formula & space group & method & result \\
\hline
YAu$_{6}$Si$_{2}$ & P4/mmm & r2SCAN & intraband plasma frequency 5.18 eV; square root of the mean-square Fermi velocity 7.72 ×10⁵ m/s; bulk resistivity × electron mean free path 14.7 ×10⁻¹⁶ Ω m²; minimum unscreened plasma frequency 5.00 eV; maximum Drude plasma frequency 5.27 eV; ρ$_{0λ}$ along the best axis 14.5 ×10⁻¹⁶ Ω m² \\
AuSn$_{2}$Bi & Cmcm & r2SCAN+rVV10 & interband ε$_{2}$ at 3 eV 9.8; interband ε$_{2}$ at 5 eV 4.2 \\
Mg3CdO4 & Pmn21 & r2SCAN & bulk modulus 120 GPa \\
LiSr2PuSe4 & P2/m & r2SCAN+rVV10 & m$_{e}$*[010] 4.5 m₀ \\
ScRh3Zn2 & P-3m1 & r2SCAN & reflectance at a wavelength of 450 nm 46 %; reflectance at a wavelength of 550 nm 50 %; reflectance at a wavelength of 633 nm 52 %; reflectance at a wavelength of 650 nm 52 % \\
Ba$_{3}$AsP$_{2}$ & P-62m & r2SCAN+rVV10 & barium 5p occupation number per atom 6.0; normalized first moment of the occupied Ba 5p projected density of states about the VBM -13.17 eV; arsenic 4s occupation number per atom 1.8; normalized first moment of the occupied As 4s projected density of states about the VBM -9.65 eV; arsenic 4p occupation number per atom 4.5; normalized first moment of the occupied As 4p projected density of states about the VBM -1.66 eV \\
W3MoTe6Se2 & P3m1 & r2SCAN+rVV10 shifted to the HSE06 gap & RI at 589 nm (polarization ⊥ c) 4.84; refractive index for 589 nm light polarised parallel to the c-axis 3.80 \\
C$_{8}$H$_{12}$IN$_{3}$ & P-1 & r2SCAN+rVV10 & electron effective mass m* 5.70 m₀ \\
Mg$_{3}$Ni$_{2}$Al & Fd-3m & r2SCAN & heat of formation -0.32 eV atom⁻¹ \\
Pd$_{2}$PtAu$_{6}$ & C2/m & r2SCAN & ρλ along the worst axis 14.6 ×10⁻¹⁶ Ω m² \\
RbNiRuCl$_{6}$ & P312 & HSE06 & max abs(m) in Ni atomic spheres 1.69 μ_B; max abs(m) in Ru atomic spheres 0.74 μ_B \\
Pb$_{4}$P$_{6}$N$_{12}$S & I-43m & r2SCAN+SOC & E$_{g}$ (r2SCAN+SOC) 2.40 eV \\
Sr$_{3}$Pt$_{4}$Zn$_{4}$ & Immm & r2SCAN & C$_{abs}$/V of a small sphere in water (400–700 nm) 21 μm²/μm³; C$_{abs}$/V of a small sphere in water (700–1350 nm) 7.4 μm²/μm³ \\
La5Ni2Au5 & C2/m & r2SCAN & lanthanum 5d occupation number per atom 2.2; mean energy of the filled lanthanum 5d states measured from the Fermi level -2.43 eV; lanthanum 4f occupation number per atom 0.2; mean energy of the filled lanthanum 4f states measured from the Fermi level -2.18 eV; nickel 3d occupation number per atom 8.9; mean energy of the filled nickel 3d states measured from the Fermi level -1.56 eV \\
Hf4AuInC2 & P-6m2 & r2SCAN & average interband contribution to Im(ε) in the 800–2500 nm range 28 \\
MnLi3NaH6 & R-3m & HSE06 & calculated bandgap 2.56 eV \\
Sc$_{2}$ZrRu$_{3}$ & P-3m1 & r2SCAN & L* 74; CIELAB a* (+ red, − green) -2; b* (CIELAB color) 4; CIE 1976 a,b chroma 5 \\
ScIr$_{3}$B & Pm-3m & r2SCAN & shear modulus 131 GPa; tensile modulus 337 GPa; Poisson's ratio ν 0.28; theoretical density 15 g cm⁻³; K 257 GPa; universal anisotropy 0.45 \\
BiFeVO$_{5}$ & P-1 & r2SCAN+U & Pugh's ratio B/G 1.80; compressional wave velocity 4.11 km/s; sound velocity v$_{T}$ (shear mode) 2.32 km/s; mean sound velocity v$_{m}$ 2.58 km/s; Debye temperature 320 K; minimum phonon thermal conductivity 0.85 W m-1 K-1 \\
CsPF6 & R-3m & r2SCAN & energy separation ΔE to the next valence band 0.00 eV \\
CsKNaAs & P-3m1 & r2SCAN+rVV10 & K NQCC (absolute value) 1.10 MHz; max. NQR freq. (K) 0.549 MHz; zz component of the Na electric-field-gradient tensor in its principal axis system 2.00 ×10²¹ V/m²; asymmetry parameter η of the Na EFG tensor 0.00; Na NQCC (absolute value) 5.04 MHz; max. NQR freq. (Na) 2.52 MHz \\
Ca$_{3}$Cu$_{2}$Al$_{7}$ & R-3m & r2SCAN & mean Bader effective charge Q$_{B}$ of Ca 1.30 e; mean Bader effective charge Q$_{B}$ of Cu -1.81 e; mean Bader effective charge Q$_{B}$ of Al -0.04 e \\
Ba$_{6}$Pd$_{2}$S & P2$_{1}$/c & r2SCAN & volume 43.6 A^3/atom \\
CaAgAuIn & F-43m & r2SCAN & Fermi-level density of states 0.38 per eV per atom \\